Computed values

Experiment gives undoped Al2Se3 (defect wurtzite, P63mc) a band gap of 3.1 eV (300 K). rVV10 predicts that neutral Al(i) in aluminium selenide in P3m1 (45-site supercell) has a computed largest eigenvalue gap in the neighborhood of the Fermi level of 0.717 eV and a computed occupied-unoccupied gap of 0.000 eV.
SG4 gives InAlSe2 (100) in I4/mcm (slab thickness = 12.2 Å) a surface energy σ of 0.15 J/m².
r2SCAN+rVV10 predicts that Sc2Ni3Si (10-10) in P6_3/mmc (slab thickness = 8.6 Å) has a surface energy σ of 2.22 J/m².
PBEsol gives Zr(Hf) in Hf2FeIr2CuGa2 in P-4m2 (dopant: Zr, 12.5%) a lattice parameter a of 4.297 Å, a c of 6.395 Å, a doped-site bond distance d_avg, averaged over the 8 nearest neighbours of 2.692 Å and a relative change in volume per atom of 0.274 %.
HSEsol predicts that the (101) surface of MgSc5Ir4 in P4/mmm (12.3 Å film) has a density of states within about 0.2 eV of the Fermi energy of 0.368 states/eV per atom.
PBEsol gives neutral V(Te) (next to 3 In) in AgIn2Te3I in P1 (28-atom supercell, referenced to the pure elements) a defect formation energy of 1.86 eV.
vdW-DF-cx+U gives GdFe2B2 (100) in I4/mmm (slab thickness = 7.2 Å) a density of states within about 0.2 eV of the Fermi energy of 0.660 states/eV per atom, a near-EF spin polarization of -28.74 % and a largest local magnetic moment (spin contribution) of 6.900 Bohr magnetons.
r2SCAN predicts that Ca3Mg2Ga4 in C2/m has a density of states within about 0.2 eV of the Fermi energy of 0.418 states/eV per atom, a G_Hill of 29.04 GPa, a VRH Young's modulus of 70.87 GPa, a Poisson's ratio (Voigt–Reuss–Hill average) of 0.220, an aggregate compressional wave velocity VP of 4.850 km/s and a polycrystalline transverse sound velocity of 2.905 km/s.
LDA predicts that Al2NP in Pmc2_1 has an orientationally averaged effective hole mass (harmonic average) of 0.440 m₀.
r2SCAN predicts that neutral Se(Rh) in NaRhSe2 in R-3m (28-site supercell) has an average outward breathing displacement of the defect's nearest neighbours of 0.169 Å and a maximum displacement of a host atom from its unrelaxed position of 0.171 Å.
In experiments on bulk Au2Al (phase not stated), the band gap is 0 eV (metallic, no gap). HSE06 gives Au2Al (001) in Pnma (slab thickness = 17.7 Å) a computed band-gap energy of 0.00 eV.
r2SCAN predicts that the (100) surface of LaRhNiAl2 in P4/nmm (4.3 Å film) has an E_vac − EF of 2.58 eV.
PBEsol predicts that neutral Fe(Co) in FeCoNi2 in P-3m1 (36-site supercell) has a density of states within about 0.4 eV of the Fermi energy of 1.086 states/eV per atom, a near-EF spin polarization of -49.99 %, a total spin moment per cell of 49.6 Bohr magnetons and a largest local magnetic moment (spin contribution) of 2.643 Bohr magnetons.
PET-MAD-S 1.6 (machine-learned potential) gives Ba8SnGe3P8 in P1 a V/N of 30.4 A^3/atom.
HSE12 gives F substituting for C (site 3 of 3) in Ta4Cr3C7 in R3 (7.14% F) a density of states within about 0.4 eV of the Fermi energy of 0.151 states/eV per atom, a near-EF spin polarization of -21.24 %, a total spin moment per cell of 14.86 Bohr magnetons and a largest local magnetic moment (spin contribution) of 2.627 Bohr magnetons.
GAM predicts that NaTlO2 (101) in I4_1/amd (slab thickness = 8.5 Å) has an electron affinity χ of 3.54 eV.
HSE06 predicts that La2BiS (10-10) in R-3m (slab thickness = 7.6 Å) has a density of states within about 0.2 eV of the Fermi energy of 0.532 states/eV per atom.
HISS gives Nb8Co (100) in I4/mmm (slab thickness = 9.6 Å) a computed band-gap energy of 0.00 eV.
PET-OMat-S (machine-learned potential) predicts that neutral V(In) (site 2 of 4) in In2AlPSb2 in P3m1 (48-atom supercell, referenced to the pure elements) has a defect formation energy of 2.03 eV.
r2SCAN gives Co7PdNi2 in P3m1 a formation energy from the elements of 0.02 eV atom⁻¹.
PBE0 gives MgCdZnO3 in P-4m2 a computed largest eigenvalue gap in the neighborhood of the Fermi level of 2.967 eV and a computed occupied-unoccupied gap of 2.967 eV.
r2SCAN+D3(BJ) predicts that Ti2NbGe6 (001) in C222 (slab thickness = 20.2 Å) has a surface energy σ of 2.04 J/m².
rev-vdW-DF2 predicts that Hf3TiTe8 in R-3m has a K0 of 29 GPa.
optB88-vdW gives IrIn2BiO8 in Cmmm (remark: not the ground state) a net magnetization of 0.10 μB per atom.